First-principles data

Crystal & Symmetry & Case & Functional & Remark & Result & experimental value \\
\hline
Mg5Rh2Pt & Pbam & neutral Rh-on-Pt antisite, 32-atom cell, from the pure elements & HSE06 & doubtful: it includes the strain energy of another functional's geometry & formation energy 0.54 eV & - \\
TaAlCo$_2$Cu$_2$ & Imm2, No. 44 & - & PET-OMat-S (machine-learned potential) & - & formation energy -0.10 eV per atom & - \\
triiron silicide (Fe$_3$Si) & P6$_3$/mmc, No. 194 & (0001) facet, film thickness 8.1 Å & SevenNet-0 (machine-learned potential) & - & surface energy 1.42 J/m² & - \\
K$_2$CuSb & Cmcm, No. 63 & - & SOGGA & - & calculated band gap 1.03 eV & - \\
KInTe$_2$ & I4/mcm, No. 140 & neutral Te on the In site (TeIn), 32-atom cell, chemical potentials of the pure elements & r2SCAN & - & formation energy 2.74 eV & - \\
CaBi$_2$O$_4$(001) surface & C2/m, No. 12 & film thickness 12.2 Å & r2SCAN & - & electron affinity 3.31 eV & - \\
La$_2$Pd$_4$P$_3$(100) surface & I$\bar{4}$m2, No. 119 & film thickness 6.2 Å & PBEsol & - & work function 3.98 eV & - \\
Sc$_3$Au$_2$Cu(101) surface & P4/mmm, No. 123 & film thickness 12.6 Å & r2SCAN+SOC & - & density of states within about 0.2 eV of the Fermi level 0.601 states/eV per atom & - \\
TiWB$_2$ & Amm2, No. 38 & - & rVV10 & doubtful: it includes the strain energy of another functional's geometry & formation energy -0.71 eV per atom & - \\
Zr5RuCo4 & P4/mmm & (110) surface, 4.5 Å film & HSE06 & - & density of states within about 0.2 eV of the Fermi level 0.581 states/eV per atom; largest spin moment on one atom 1.678 μB & - \\
Pb$_5$CdS$_6$ & P$\bar{3}$m1, No. 164 & - & HISS+SOC & - & calculated band gap 0.70 eV & - \\
Sc$_3$InAl$_4$N$_8$ & Cm, No. 8 & neutral Sc vacancy (VSc) (site 1 of 3), calculated in a cell of 32 atoms & HSE06 & - & calculated widest gap near the Fermi level 2.566 eV; calculated gap between filled and empty levels 0.000 eV & - \\
In$_2$Ga$_6$P$_3$As$_5$ & P1, No. 1 & neutral As on the Ga site (AsGa) (site 4 of 6), 32-atom cell, chemical potentials of the pure elements & HSE06 & doubtful: it includes the strain energy of another functional's geometry & formation energy 2.60 eV & - \\
TiTaMo$_2$Al$_8$ & Imm2, No. 44 & neutral Al vacancy (VAl) (next to 6 Al, 3 Mo, 1 Ta and 2 Ti), calculated in a cell of 36 atoms & BLYP & - & density of states within about 0.4 eV of the Fermi level 0.594 states/eV per atom & - \\
PdSnS & Pca2$_1$, No. 29 & neutral Sn self-interstitial ($\mathrm{Sn_{i}}$), 24-atom cell, chemical potentials of the pure elements & vdW-DF-cx & doubtful: it includes the strain energy of another functional's geometry & formation energy 3.26 eV & - \\
MoCu & P4/mmm & - & r2SCAN+rVV10 & doubtful: it includes the strain energy of another functional's geometry & formation energy 0.26 eV per atom & - \\
Ge6Si5C3 & Cm & P substituting for C (next to 4 Ge), 1 in 6 & r2SCAN+SOC & - & density of states within about 0.4 eV of the Fermi level 0.117 states/eV per atom & - \\
TiNbRu2 & P4/mmm & - & PBEsol & - & elastic constant C33 336.4 GPa; elastic constant C44 81.92 GPa; Poisson's ratio (Hill average) 0.347; longitudinal speed of sound in a polycrystal 6.072 km/s; transverse speed of sound in a polycrystal 2.937 km/s; elastic Debye temperature 400.4 K & - \\
Co$_2$Ni$_3$Al$_2$(110) surface & C2/m, No. 12 & film thickness 9.8 Å & MEAM (force field) & - & surface energy 2.19 J/m² & - \\
chalcopyrite magnesium germanium phosphide & - & Ag incorporated on the Mg sublattice (AgMg), site fraction 1/10 & MS1 & - & calculated widest gap near the Fermi level 1.333 eV; calculated gap between filled and empty levels 0.032 eV & undoped MgGeP2 (sphalerite, F-43m): band gap 2.0 eV \\
KYIn2Cl6 & R3 & neutral Cl vacancy (site 2 of 2), 30-atom cell & HSE06 & - & calculated widest gap near the Fermi level 2.277 eV; calculated gap between filled and empty levels 1.116 eV; net spin moment of the cell 1 μB; largest spin moment on one atom 0.130 μB & - \\
Hf$_3$TaAl$_2$C$_2$ & P3m1, No. 156 & Zr incorporated on the Hf sublattice (ZrHf) (site 2 of 3), site fraction 1/12 & r2SCAN & - & density of states within about 0.4 eV of the Fermi level 0.310 states/eV per atom & - \\
Ti$_2$IrSi$_2$(010) surface & C2/m, No. 12 & film thickness 3.9 Å & HSE06 & - & density of states within about 0.2 eV of the Fermi level 0.581 states/eV per atom & - \\
MgCdZnTe3 & - & (010) film, about 9 Å thick (on the ordered crystal's own axes), with Se for the outermost Te & GAM & - & calculated smallest direct gap 1.669 eV & - \\